Simulation summary

HISS run on Nb₂Ni in I4/mcm, no. 140, (1 0 0) facet, 12.3 Å thin film finished: work function = 3.55 eV
r²SCAN+rVV10 run on LaRh₂B₂N in I4/mmm, no. 139, (1 0 0) facet, 9.7 Å thin film finished: calculated band gap = 0.00 eV
rMS-RPBEl run on CaPdAgSi₂ in I-4m2, no. 119, (1 0 0) facet, 4.2 Å thin film (remark: doubtful) finished: DOS within ~0.2 eV of EF = 0.400 states/eV per atom
r²SCAN+D3(BJ) run on Sr₂RhGa in R3m, no. 160, (11-20) facet, 10.7 Å thin film finished: surface formation energy = 0.82 J/m²
r²SCAN+rVV10 run on GeSb₂Te₄ in Pbam, no. 55, sheet, number of layers: 1 finished: average distance from each atom to its closest neighbor = 2.824 Å, thickness between the outermost atoms = 5.640 Å, length of lattice vector a = 4.128 Å, cell length b = 8.032 Å
PBEsol+DMFT run on La₂ZnCrO₆ in R-3, no. 148, (11-20) facet, 11.1 Å thin film finished: largest long-lived d-shell local moment in the paramagnetic state = 2.906 Bohr magnetons, largest instantaneous d-electron local moment = 3.067 Bohr magnetons
r²SCAN+D3(BJ)-ATM run on KICl2 in R-3m finished: calculated maximum gap around the Fermi energy = 2.260 eV, calculated E_LUMO − E_HOMO = 2.260 eV
r2SCAN run on MnPd2In in Fm-3m, Ni substituting for Mn, 1 in 8 finished: DOS within ~0.4 eV of EF = 0.427 states/eV per atom, spin polarisation near the Fermi level = -18.66 %, net spin magnetic moment per cell = 31.7 Bohr magnetons, maximum local spin moment = 4.308 Bohr magnetons
HSE06 run on BaCoO₃ in R-3m, no. 166, manganese-for-cobalt substitution (site 1 of 2), site fraction 1/6 finished: net spin magnetic moment per cell = 8 Bohr magnetons, maximum local spin moment = 2.698 Bohr magnetons
LDA run on Sr₂NiO₃Cl in P4/nmm, no. 129, (1 0 0) facet, 7.6 Å thin film finished: work function = 4.68 eV
SevenNet-0 (machine-learned potential) run on La₂SnO₅ in Pbam, no. 55 finished: volume per atom = 13.8 Å³/atom
SCAN run on antifluorite Mg₂C, (1 1 1) facet, 15.7 Å thin film finished: ionisation energy = 3.06 eV
HSE06 run on InGaPSb in Pmm2, no. 25, neutral indium on the antimony site (next to 4 In), 32-atom supercell, referenced to the pure elements (remark: doubtful: it includes the strain energy of another functional's geometry) finished: formation energy E_f = 1.29 eV
SOGGA run on TiZnGa in P-6m2, no. 187, neutral gallium on the titanium site, 36-atom host supercell finished: DOS within ~0.4 eV of EF = 0.487 states/eV per atom
r2SCAN run on SrZrPd2 in P4/mmm, (110) surface, 9.6 Å film finished: surface formation energy = 0.88 J/m²
HSE06 run on TaAsO₅, (100) film, ≈10-Å-thick layer with the outermost O substituted by Se, indices in the ordered crystal's lattice basis finished: calculated Eg (direct) = 1.822 eV
PBEsol run on Rh₃Co₁₃ in P-6m2, no. 187 finished: DOS within ~0.4 eV of EF = 1.181 states/eV per atom, spin polarisation near the Fermi level = -34.21 %, maximum local spin moment = 1.757 Bohr magnetons
HSE03 run on permingeatite (Cu₃SbSe₄), tantalum-for-copper substitution (site 2 of 2), site fraction 1/12 finished: DOS within ~0.4 eV of EF = 0.269 states/eV per atom
PBEsol run on CrIr2Rh in I-4m2 (remark: without LO-TO splitting) finished: highest phonon wavenumber at q = 0 (without LO–TO splitting) = 234 cm-1
r2SCAN run on BaIrP in Cmce, no. 64, (0 0 1) facet, 3.8 Å thin film finished: surface formation energy = 1.18 J/m²
PBEsol run on Ag₄Cu, (001) film, ~9 Å thick ({111} of the parent cubic lattice), outermost Ag replaced by Au finished: DOS within ~0.2 eV of EF = 0.303 states/eV per atom
r2SCAN run on Sc3Ir6AlGa20 in C2 finished: length of lattice vector a = 5.864 Å, cell length b = 19.77 Å, lattice constant c = 9.285 Å
r2SCAN run on CaAlF₆ in Fm-3m, no. 225 finished: heat of formation = -3.41 eV atom⁻¹
HSE06 run on Sr₄SnP in P4/mmm, no. 123, (1 0 1) facet, 17.4 Å thin film finished: DOS within ~0.2 eV of EF = 0.425 states/eV per atom
HSE12s run on Pd5Au2Cu in Pbam, neutral Cu vacancy, 32-atom cell finished: DOS within ~0.4 eV of EF = 0.546 states/eV per atom
r2SCAN run on InAl5N5P in Cm, neutral Li interstitial, 36-atom cell, from the pure elements finished: formation energy E_f = 1.49 eV
PBEsol run on ZrMoHfTaC₂N₂ in C2/m, no. 12 finished: volume per atom = 11.2 Å³/atom
HSE06+D3(BJ) run on VPt₄S₃Se₇ in Cm, no. 8 finished: calculated band gap = 0.00 eV
r²SCAN+rVV10 run on Hf₃S₄Te₂ in C2/m, no. 12 (remark: doubtful: the average over energy may be far from the value at the Fermi level itself, and can even change the other way) finished: DOS within ~0.4 eV of EF = 0.135 states/eV per atom
LDA run on CsICl6 in R-3m finished: K0 = 20 GPa
SevenNet-l3i5 (machine-learned potential) run on D03 Fe₃Ga in Fm-3m, no. 225, gold-for-iron substitution (next to 4 Fe and 4 Ga), site fraction 1/24 finished: substitution energy = 0.87 eV
HSE06 run on Sc₆Ru₅Sn in Immm, no. 71, (0 0 1) facet, 6.8 Å thin film finished: calculated band gap = 0.00 eV